First-principles data

We ran r2SCAN on hexagonal Pa-Co-Al compound PaCoAl (P-62m) and found that its imaginary part of the interband dielectric function at 0.5 eV is 64, its imaginary part of the interband dielectric function at 0.75 eV is 39, its imaginary part of the interband dielectric function at 1 eV is 38, its imaginary part of the interband dielectric function at 1.25 eV is 33, its imaginary part of the interband dielectric function at 1.5 eV is 30 and its imaginary part of the interband dielectric function at 2 eV is 30.

When rhombohedral Y8GeAs3Te4 (R-3m) is calculated with r2SCAN+rVV10, the imaginary part of the interband dielectric function at 3 eV is 8.1 and the imaginary part of the interband dielectric function at 5 eV is 10.

We ran r2SCAN on HfGaAl (Cmmm) and found that its imaginary part of the interband dielectric function at 0.5 eV is 56, its imaginary part of the interband dielectric function at 0.75 eV is 38, its imaginary part of the interband dielectric function at 1 eV is 32, its imaginary part of the interband dielectric function at 1.25 eV is 29, its imaginary part of the interband dielectric function at 1.5 eV is 26 and its imaginary part of the interband dielectric function at 2 eV is 23.

When tetragonal Nb-Mo-Al compound Nb14MoAl (P4/mmm) is calculated with r2SCAN, the imaginary part of the interband dielectric function at 0.5 eV is 110, the imaginary part of the interband dielectric function at 0.75 eV is 80, the imaginary part of the interband dielectric function at 1 eV is 52, the imaginary part of the interband dielectric function at 1.25 eV is 42, the imaginary part of the interband dielectric function at 1.5 eV is 32 and the imaginary part of the interband dielectric function at 2 eV is 20.

We ran r2SCAN on orthorhombic scandium gold selenide Sc2AuSe (Cmcm) and found that its imaginary part of the interband dielectric function at 3 eV is 6.1 and its imaginary part of the interband dielectric function at 5 eV is 6.9.

We ran r2SCAN on SrCaMg2Sn2 (P-3m1) and found that its imaginary part of the interband dielectric function at 3 eV is 15 and its imaginary part of the interband dielectric function at 5 eV is 4.8.

When CuTi4N2S (P-6m2) is calculated with r2SCAN, the imaginary part of the interband dielectric function at 0.5 eV is 52, the imaginary part of the interband dielectric function at 0.75 eV is 66, the imaginary part of the interband dielectric function at 1 eV is 53, the imaginary part of the interband dielectric function at 1.25 eV is 34, the imaginary part of the interband dielectric function at 1.5 eV is 21 and the imaginary part of the interband dielectric function at 2 eV is 18.

When tetragonal Ta-Co-Cu compound TaCo2Cu (P4/mmm) is calculated with r2SCAN, the imaginary part of the interband dielectric function at 3 eV is 29 and the imaginary part of the interband dielectric function at 5 eV is 9.3.